Calculated properties

Pt$_{3}$S$_{8}$ [R$\bar{3}$] by r²SCAN -> lowest optical phonon at the zone centre (negative if imaginary) 74.06 cm⁻¹
LuHTeSe [Pm], using the YHTeSe cell parameters by HSE06+D3 -> calculated band gap 1.87 eV
Hf$_{2}$Rh$_{6}$C [Fm$\bar{3}$m] by SCAN (remark: doubtful: it includes the strain energy of another functional's geometry) -> formation energy -0.78 eV/atom
Na$_{2}$PtP$_{2}$ [Cmcm] by SCAN (remark: doubtful: it includes the strain energy of another functional's geometry) -> formation energy -0.58 eV/atom
TiRu$_{2}$PtAl$_{2}$ [Cmmm] by PET-OMat-S (machine-learned potential) -> shear modulus (Hill average) 104.8 GPa, Young's modulus (Hill average) 268.3 GPa, Poisson's ratio (Hill average) 0.280, longitudinal speed of sound in a polycrystal 5.933 km/s, transverse speed of sound in a polycrystal 3.282 km/s, elastic Debye temperature 449.6 K
Cd2Pb2SSe3 [P3m1] by GGA-PBEsol -> electron effective mass 0.26 m_e
NbTiRuC [P-6m2] by r2SCAN+SOC -> formation energy -0.57 eV/atom
Zr6Al2GaC3 [C2/m], -3% biaxial strain in the (001) plane, other dimensions held by GGA-PBEsol -> calculated band gap 0.00 eV
Cu$_{2}$ZnIn$_{2}$Se$_{3}$S$_{2}$ [Cm] by SevenNet-0 (machine-learned potential) -> volume 23.6 Å³/atom
BaPbI [R$\bar{3}$m], +2% [11$\bar{2}$0] uniaxial strain by r2SCAN+D3(BJ) (remark: without LO-TO splitting) -> highest zone-center phonon 118 cm-1
Ge3Si [Pmma], -1.5% biaxial strain in the (010) plane by GGA-PBEsol (remark: without LO-TO splitting) -> highest zone-center phonon 400 cm-1
ScCuS$_{2}$ [P$\bar{4}$2$_{1}$m] by GGA-PBEsol (remark: doubtful) -> mean electronic relative permittivity 11.41, long-wavelength refractive index (mean over directions) 3.378
ordered TiZn$_{0.75}$Hg$_{0.25}$ [I4/mmm] by GGA-PBEsol (remark: without LO-TO splitting) -> highest zone-center phonon 283 cm-1
Th$_{2}$NAsO [P3m1], under biaxial strain of +1% in the (0001) plane by r2SCAN+D3(BJ)-ATM -> volume 20.0 Å³/atom
Au$_{3}$Cu$_{5}$ [Cmmm], under biaxial strain of +2.4% in the (001) plane by EAM (force field) (remark: without LO-TO splitting) -> highest zone-center phonon 218 cm-1
HfZrTiS6 [Cm] by DFT-LDA (remark: doubtful) -> electron effective mass 0.69 m_e
MgIrSb [F-43m] by HSE -> formation energy -0.47 eV/atom
InAsS [P2$_{1}$/m] by PET-OMat-S (machine-learned potential) -> shear modulus (Hill average) 20.81 GPa, Young's modulus (Hill average) 47.92 GPa, Poisson's ratio (Hill average) 0.151, longitudinal speed of sound in a polycrystal 3.064 km/s, transverse speed of sound in a polycrystal 1.964 km/s, elastic Debye temperature 226.7 K
Rb$_{2}$MnF$_{5}$Br [I4mm] by r2SCAN+rVV10 -> formation energy -2.77 eV/atom
SnHfSi$_{2}$O$_{8}$ [Cmmm] by LMBJ -> hole mass (harmonic mean over directions) 1.843 m_e
Ti$_{2}$GeO [R3m] by r2SCAN+D3(BJ) -> formation energy -1.49 eV/atom
MoPd3 [I4/mmm] by AM05 (remark: without LO-TO splitting) -> highest zone-center phonon 226 cm-1
Cd$_{2}$HgZnSe$_{4}$ [Cm] by HSE -> lattice constant a 14.17 Å, lattice constant b 4.264 Å, lattice constant c 7.404 Å, density 6.079 g/cm³, mean distance to the nearest neighbour 2.567 Å, β of the conventional cell 99.87 °
MoMn3Ge2C2 [P3m1] by GGA-PBEsol -> bulk modulus 205 GPa
AlRh$_{2}$NiC [P4/mmm] by GGA-PBEsol -> bulk modulus 243 GPa
CsNaY$_{2}$Se$_{4}$ [P$\bar{6}$m2] by HSE -> calculated smallest direct gap 3.441 eV, hole mass (harmonic mean over directions) 0.557 m_e
PtInF$_{6}$ [C2/m] by optB88-vdW (remark: doubtful: the average over energy may be far from the value at the Fermi level itself, and can even change the other way) -> density of states within about 0.2 eV of the Fermi level 0.557 states/eV per atom
Nb$_{3}$Au [P4/mmm] by PET-OMAD-S (machine-learned potential) (remark: without LO-TO splitting) -> highest zone-center phonon 222 cm-1
LuGa$_{3}$Al$_{2}$ [P$\bar{3}$m1] by WC -> density of states within about 0.2 eV of the Fermi level 0.218 states/eV per atom
CeZn$_{2}$GaAl [Imm2] by AM05 -> magnetic moment 0.13 μB/atom
Sn6O [P-31m] by GGA-PBEsol (remark: without LO-TO splitting) -> highest zone-center phonon 126 cm-1
YTi$_{2}$N$_{3}$ [P$\bar{3}$m1] by HSE -> formation energy -1.73 eV/atom